## (001)-oriented B27 iron monoboride surface, 4.0 Å thick film
GGA-PBE results
workfunction: 4.76 eV
observed: FeB (Pnma): work function 3.6 eV

## ScVGe4 (F222)
GGA-PBEsol results
theoretical band gap: 0.00 eV

## ordered CaTe0.75Se0.25 (Pm-3m, cubic)
LDA results
direction-averaged hole mass mh (harmonic mean): 0.291 m₀
arithmetic mean of the Voigt and Reuss shear moduli: 30.93 GPa
E_Hill: 76.08 GPa
highest Γ-point phonon frequency of the simulation cell: 203.0 cm⁻¹
mixing enthalpy with respect to Fm-3m CaTe and Fm-3m CaSe: 33.82 meV/atom
Poisson's ratio νH in the Hill approximation: 0.230

## (10-10)-oriented InSn surface (P63/mmc, hexagonal), 4.0 Å thick film
r²SCAN results
workfunction: 4.20 eV

## tetragonal thallium monoselenide
r²SCAN results
unit-cell parameter a: 8.146 angstrom
unit-cell parameter c: 7.083 angstrom
calculated density: 8.009 g/cm3
mean nearest-neighbour (NN) spacing: 2.897 angstrom
mean interatomic distance between selenium and its 2 nearest neighbouring atoms: 2.701 angstrom
observed: a = 8.02, c = 7 Å (TlSe type, normal conditions), density 8.2 g/cm³ (tetragonal)

## InGaO3 (R-3)
PBE+D3(BJ) results
remark: doubtful: it includes the strain energy of another functional's geometry
formation enthalpy: -1.68 eV per atom

## CaMnSi (P4/nmm, tetragonal), aluminum dopant on a silicon site, 25% Al-doped
GGA-PBEsol results
electronic DOS in a window of about ±0.4 eV centered on the Fermi energy: 0.770 states/eV per atom
spin polarisation near the Fermi level: -28.19 %
total magnetic moment per cell: 8.113 Bohr magnetons
highest spin magnetic moment among all atomic sites: 2.000 Bohr magnetons

## HfSnSiGeO8 (Cm, monoclinic)
MACE-MPA-0 (machine-learned potential) results
remark: doubtful: the cell and its end members may not have kept one structure
mixing enthalpy with respect to Cm HfSnGe2O8 and Cm HfSnSi2O8: 6.096 meV/atom

## FeB-type TiSi (Pnma), Sn substituting for Si, 1 in 16
SevenNet-l3i5 (machine-learned potential) results
substitutional energy: 1.95 eV

## (010)-oriented Mg2ZnO3 surface (Immm, orthorhombic), 6.3 Å thick film
GGA-PBEsol results
VBM depth below vacuum: 5.03 eV

## ordered Hf0.5Zr0.5N (I41/amd, tetragonal), neutral nitrogen vacancy defect, 32-atom simulation cell, with respect to the elemental phases
GGA-PBEsol results
ΔEf: 3.53 eV

## ordered Si0.125Ge0.875 (Amm2, orthorhombic), aluminum dopant on a germanium site (site 4 of 5), substitution level 1/28
optB86b-vdW results
theoretical highest occupied to lowest unoccupied eigenvalue gap: 0.000 eV

## monoclinic HfO2 (P21/c), (010) surface, 10.3 Å film
GGA-PBEsol results
remark: doubtful: it includes the strain energy of another functional's geometry
specific surface energy: 2.79 J/m²

## (010)-oriented ordered Sn0.5Ge0.5O2 surface (Cmmm, orthorhombic), 10.0 Å thick film
SCAN results
electron affinity: 6.42 eV

## HfCoSi (Imm2, orthorhombic), -0.75% biaxial strain in the (110) plane, indexed on the ordered cell
vdW-DF-C09 results
highest spin magnetic moment among all atomic sites: 0.292 Bohr magnetons

## TiPtSe2Te2 (P3m1, trigonal), sheet, 2 monolayers
PBE+D3(BJ) results
remark: doubtful
workfunction: 4.96 eV

## (10-10)-oriented wurtzite aluminum arsenide surface, 6.9 Å thick film
SCAN results
VBM depth below vacuum: 5.64 eV
observed: AlAs (F-43m): ionisation energy 6 eV

## (11-20)-oriented tantalum monosulfide surface (P-6m2, hexagonal), 4.9 Å thick film
GGA-PBE results
specific surface energy: 0.90 J/m²

## Ru3Sb (Pm-3m, cubic)
GGA-PBE results
remark: doubtful
⟨vF⟩: 2.331 10⁵ m/s

## cuprostibite (dicopper antimonide), (001)-oriented surface, 18.4 Å thick film
GGA-PBE results
workfunction: 4.40 eV

## (010)-oriented RhWO2S2 surface (Cmmm, orthorhombic), 12.0 Å thick film
PET-MAD-S 1.6 (machine-learned potential) results
specific surface energy: 1.11 J/m²

## rock-salt HfN (Fm-3m), Sn substituting for Hf, 25% Sn
GGA-PBE results
remark: doubtful
electronic DOS in a window of about ±0.4 eV centered on the Fermi energy: 0.338 states/eV per atom

## TaMoSe3Te (P3m1, trigonal), niobium dopant on a tantalum site, substitution level 1/4
r²SCAN+rVV10 results
remark: doubtful: the cells may differ in a second way, such as a distortion that only some of them made, so their differences needn't come from the stated change
electronic DOS in a window of about ±0.4 eV centered on the Fermi energy: 0.340 states/eV per atom

## SnGeS3Se (C2/m)
LDA results
calculated density: 4.757 g/cm3
mean nearest-neighbour (NN) spacing: 2.457 angstrom
unit-cell parameter a: 12.30 angstrom
lattice constant b: 6.982 angstrom
unit-cell parameter c: 7.262 angstrom
angle β between the conventional lattice vectors a and c: 124.9 deg